| compound | case | method | remark | E_seg,min (from a substitutional site in bulk CoSi2, negative if bound) [eV] |
|---|---|---|---|---|
| Cu on a Co site at the Σ5 (310)[001] symmetric tilt grain boundary of CaF2-type CoSi2 | solute concentration at the boundary of 1 atom/0.89 nm² | DFT-PBEsol | not checked against measurements | -0.73 |